First-principles data

cubic Ru₃Ta (Pm3̄m), neutral vacant tantalum site (Va_Ta), periodic cell with 32 atoms | PBEsol | mean density of states in a window of roughly ±0.4 eV centred on EF 1.151 states/eV per atom
monoclinic Mo₄SOSe₃Te₃ (Pm) | PBE | mean density of states in a window of roughly ±0.4 eV centred on EF 0.323 states/eV per atom
InGaPSb (R3m) | WC | mean density of states in a window of roughly ±0.4 eV centred on EF 0.153 states/eV per atom
Ni7Pt (Fm-3m), Au substituting for Ni (next to 12 Ni), 14.3% Au | revTPSS | mean density of states in a window of roughly ±0.4 eV centred on EF 1.347 states/eV per atom | spin polarisation near the Fermi level -60.47 % | cell spin magnetic moment 3.964 Bohr magnetons | maximum local spin moment 0.616 Bohr magnetons